Cr₂Ta₂C₃(110) slab [C2/m], 8.6 Å thick layer by PBEsol -> mean distance to the nearest neighbour 1.971 Å, distance between the film's outermost nuclei 7.655 Å, shortest distance between two atoms 1.893 Å
NbMoS₄ [Cm], nanosheet, 1L nanosheet by r²SCAN+D3(BJ) -> mean distance to the nearest neighbour 2.421 Å, height between the outermost atoms 3.110 Å, lattice constant a 3.269 Å, lattice constant b 5.668 Å
ScAgCuIn(110) slab [F-43m], 6.9 Å thick layer by r2SCAN -> mean distance to the nearest neighbour 2.801 Å, distance between the film's outermost nuclei 4.945 Å, shortest distance between two atoms 2.763 Å
ScInAlN₃(010) slab [C2/c], 9.3 Å thick layer by r2SCAN -> mean distance to the nearest neighbour 2.036 Å, distance between the film's outermost nuclei 7.924 Å, shortest distance between two atoms 1.951 Å
La₆In₂Al(10-10) slab [P-62m], 21.9 Å thick layer by r2SCAN -> mean distance to the nearest neighbour 3.269 Å, distance between the film's outermost nuclei 20.25 Å, shortest distance between two atoms 3.193 Å
VW₂Si₆(110) slab [I4/mmm], 9.0 Å thick layer by r2SCAN -> mean distance to the nearest neighbour 2.516 Å, distance between the film's outermost nuclei 6.944 Å, shortest distance between two atoms 2.462 Å
GaMoO₄F(100) slab [P4/nmm], 10.2 Å thick layer by PBEsol -> mean distance to the nearest neighbour 1.804 Å, distance between the film's outermost nuclei 9.533 Å, shortest distance between two atoms 1.685 Å
Ca₄ZnAl(110) slab [P4/mmm], 13.0 Å thick layer by r2SCAN -> mean distance to the nearest neighbour 3.133 Å, distance between the film's outermost nuclei 10.62 Å, shortest distance between two atoms 3.035 Å
MgLa₂(001) slab [Cmcm], 5.7 Å thick layer by r2SCAN -> mean distance to the nearest neighbour 3.388 Å, shortest distance between two atoms 3.317 Å
Sc₅HfN₄(100) slab [C2/m], 13.4 Å thick layer by r2SCAN -> mean distance to the nearest neighbour 2.205 Å, distance between the film's outermost nuclei 11.26 Å, shortest distance between two atoms 2.175 Å
Mo2GaB [P63/mmc], (11-20) surface, 7.7 Å film by r2SCAN -> mean distance to the nearest neighbour 2.246 Å, distance between the film's outermost nuclei 6.447 Å, shortest distance between two atoms 2.099 Å
NbCoSi(001) slab [P4/nmm], 12.3 Å thick layer by r2SCAN -> mean distance to the nearest neighbour 2.419 Å, distance between the film's outermost nuclei 9.991 Å, shortest distance between two atoms 2.309 Å
ZrCoNiSn(110) slab [F-43m], 4.4 Å thick layer by r2SCAN -> mean distance to the nearest neighbour 2.479 Å, distance between the film's outermost nuclei 2.393 Å, shortest distance between two atoms 2.382 Å
MoCu(110) slab [P4/mmm], 9.0 Å thick layer by r2SCAN -> mean distance to the nearest neighbour 2.509 Å, distance between the film's outermost nuclei 7.104 Å, shortest distance between two atoms 2.470 Å
PtPd₂Te₃Se₃ [R3], nanosheet, 3 monolayers by r²SCAN+D3(BJ) -> mean distance to the nearest neighbour 2.592 Å, height between the outermost atoms 12.84 Å, mean spacing of the layers 5.070 Å
CaIrSn, thin film exposing the (100) face, thickness ≈ 11 Å, indices referred to the ordered cell, Sr substituted for the outermost Ca by PBEsol -> mean distance to the nearest neighbour 2.729 Å, height between the outermost atoms 9.696 Å, distance from a replaced site to the nearest atom of the rest of the film 3.049 Å
VRh2Ga [I4/mmm], (100) surface, 3.9 Å film by r2SCAN -> mean distance to the nearest neighbour 2.517 Å, distance between the film's outermost nuclei 2.297 Å, shortest distance between two atoms 2.467 Å
MnNi3Ga, (110) film, about 8 Å thick (on the ordered crystal's own axes), with Pt for the outermost Ni by PBEsol (remark: doubtful: the cells may differ in a second way, such as a distortion that only some of them made, so their differences needn't come from the stated change) -> mean distance to the nearest neighbour 2.437 Å, height between the outermost atoms 7.267 Å, distance from a replaced site to the nearest atom of the rest of the film 2.447 Å
RhSbS(001) slab [P2₁3], 9.0 Å thick layer by HSE06 -> mean distance to the nearest neighbour 2.385 Å, distance between the film's outermost nuclei 7.491 Å, shortest distance between two atoms 2.251 Å
Pd7InSb2As2 [C2/m], (100) surface, 8.1 Å film by r2SCAN -> mean distance to the nearest neighbour 2.537 Å, distance between the film's outermost nuclei 7.577 Å, shortest distance between two atoms 2.400 Å
Li₂RaGeSe₄(100) slab [I-42m], 3.5 Å thick layer by HSE06 -> mean distance to the nearest neighbour 2.530 Å, distance between the film's outermost nuclei 2.471 Å, shortest distance between two atoms 2.389 Å
In₂S₃ [Cm], nanosheet, 3 monolayers by HSE06+D3 -> mean distance to the nearest neighbour 2.494 Å, height between the outermost atoms 24.49 Å, mean spacing of the layers 9.221 Å
MgCdSeTe [Cc], (010) surface, 4.4 Å film by HSE06 -> mean distance to the nearest neighbour 2.586 Å, distance between the film's outermost nuclei 2.992 Å, shortest distance between two atoms 2.496 Å
wurtzite-derived Mg₂SbN₃(100) slab, 10.3 Å thick layer by HSE06 -> mean distance to the nearest neighbour 1.985 Å, distance between the film's outermost nuclei 8.419 Å, shortest distance between two atoms 1.933 Å
Mg₂CuInS₄(100) slab [I-42m], 5.6 Å thick layer by HSE06 -> mean distance to the nearest neighbour 2.380 Å, distance between the film's outermost nuclei 5.306 Å, shortest distance between two atoms 2.138 Å
IrIn₂, thin film exposing the (110) face, thickness ~9 Å, Mg replacing the outermost In atoms by PBEsol -> mean distance to the nearest neighbour 2.646 Å, height between the outermost atoms 6.424 Å, distance from a replaced site to the nearest atom of the rest of the film 2.660 Å
LaGaSe2 [Cmcm], (110) surface, 8.2 Å film by r2SCAN -> mean distance to the nearest neighbour 2.678 Å, distance between the film's outermost nuclei 7.792 Å, shortest distance between two atoms 2.407 Å
ZrGeO₄(010) slab [P2₁/c], 9.3 Å thick layer by r2SCAN -> mean distance to the nearest neighbour 1.866 Å, distance between the film's outermost nuclei 8.962 Å, shortest distance between two atoms 1.795 Å
Au3Sn2Bi [P21/m], (100) surface, 14.4 Å film by r2SCAN -> mean distance to the nearest neighbour 2.799 Å, distance between the film's outermost nuclei 13.71 Å, shortest distance between two atoms 2.723 Å
Y₂CoSi₂(010) slab [C2/m], 6.1 Å thick layer by r2SCAN -> mean distance to the nearest neighbour 2.562 Å, distance between the film's outermost nuclei 4.169 Å, shortest distance between two atoms 2.290 Å
TiV2Mo [F-43m], (110) surface, 4.3 Å film by r2SCAN -> mean distance to the nearest neighbour 2.415 Å, distance between the film's outermost nuclei 2.387 Å, shortest distance between two atoms 2.331 Å
Mn₂FeGe, thin film exposing the (110) face, thickness ~8 Å, V replacing the outermost Mn atoms by PBEsol -> mean distance to the nearest neighbour 2.387 Å, height between the outermost atoms 6.543 Å, distance from a replaced site to the nearest atom of the rest of the film 2.353 Å